According to r²SCAN, monoclinic GaIn4BAs6 [Cm] has a V/N of 24.8 Å³ per atom.
According to SevenNet-0 (machine-learned potential), tetragonal ordered W0.75Mo0.25O3 [P4/mmm] (-2.4% equibiaxial strain in (110)) has a V/N of 14.0 Å³ per atom.
At the SevenNet-l3i5 (machine-learned potential) level, Ga3AlN4 [Pm] shows a V/N of 11.4 Å³ per atom.
At the GFN1-xTB (tight binding) level, rhombohedral ordered Ge0.5Si1.5C3 [R3m] shows a V/N of 10.7 Å³ per atom.
At the SevenNet-0+D3(BJ) (machine-learned potential) level, monoclinic Al2ScYO6 [P2_1/c] shows a V/N of 11.4 Å³ per atom.
According to PBE, orthorhombic GaAlSc3N5 [Imm2] (+0.75% equibiaxial strain in (010)) has a V/N of 10.7 Å³ per atom.
According to SevenNet-0 (machine-learned potential), trigonal Al3N2As [P3m1] has a V/N of 13.5 Å³ per atom.
According to rev-vdW-DF2, tetragonal SnCdO2 [P4mm] has a V/N of 17.4 Å³ per atom.